First-principles data

compound  case  method  NQCC of ¹¹⁵In [MHz]  net unpaired spin inside the atomic Voronoi polyhedron [electrons]
bixbyite In₂O₃  C_O–Ti_In, charge +2, spin 1/2, on the In site with 6 O at a mean 2.19 Å, about C1 symmetry, nucleus: In with 5 O at 2.13 to 2.22 Å and 1 C at 2.46 Å, 2.46 Å from the atom with the most spin  r2SCAN on HSE06 geometries  134  0.045